First-principles data

Within HSE06 hybrid DFT, a neutral niobium-on-vanadium antisite (next to 8 V) in tetragonal NbV5Mo2 (space group I4/mmm) (relative to the pure elements, supercell of 32 atoms) (remark: doubtful: it includes the strain energy of another functional's geometry) is found to have a formation energy E_f of -0.05 eV.
Calcium substituting for yttrium in tetragonal Mg2YPd3 (space group P4/mmm) (site fraction 1/4) was studied in SevenNet-0 (machine-learned potential), where its substitution energy equals 0.33 eV.
Barium substituting for strontium in tetragonal SrTiO3 (site fraction 1/8) was studied in GGA-PBEsol, where its a-axis length equals 5.511 angstrom, its unit-cell parameter c equals 7.814 angstrom, its mean distance between the dopant and its 12 nearest neighbours equals 2.792 angstrom and its volume change per atom equals 0.925 %.
Within r2SCAN meta-GGA, iron substituting for copper in tetragonal UCu4Al8 (space group I4/mmm) (site fraction 1/8) is found to have a N(E) within ~0.4 eV of E_F of 0.409 states/eV per atom, an electron spin polarization in an energy window around E_F of 20.19 %, a total magnetization of the cell of 6.871 μB and a largest atomic spin magnetic moment of 2.353 μB.
The (10-11) surface of Pd4Ag (space group R-3m) (4.8 Å film) was studied in BEEF-vdW, where its computed E_gap equals 0.00 eV.
When Be3Mn4Si3O12S (P-43n) is measured, the bulk modulus is 111 GPa (helvite, single crystal, single-crystal compression). Within HSE06 hybrid DFT, cubic Be3Mn4Si3O12S (space group P-43n) (remark: not the ground state) is found to have a compression modulus of 124 GPa.
Fluorine substituting for oxygen (next to 1 Ge and 1 Si) in monoclinic GeSiN2O (space group Pc) (site fraction 1/8) was studied in r2SCAN meta-GGA, where its total magnetization of the cell equals 1 μB and its largest atomic spin magnetic moment equals 0.182 μB.
Phosphorus substituting for tellurium in rhombohedral Sb3Te2 (space group R-3m) (site fraction 1/26) was studied in GGA-PBEsol, where its substitution energy equals 0.89 eV.